Ti2Fe2Rh2GaAl [P-4m2, no. 115] ([100]–[001] shear strain: +4.5%) was studied in HSE06 hybrid DFT, where its calculated band gap equals 0.9 eV.
NbPt2Co [P4/mmm] was studied in DFT (PBEsol), where its compression modulus equals 276 GPa.